Computed values

Mn2CoS2O4 (Cm), +1.6% uniaxial strain along [010] by HISS -> theoretical VBM–CBM gap 0.00 eV